Simulation summary

Formula; Space group; Case; Method; Remark; Surface energy [J/m2]
LaY; P-6m2; (11-20) facet, 10.7 Å thick film; GGA-PBE; doubtful: it includes the strain energy of another functional's geometry; 0.8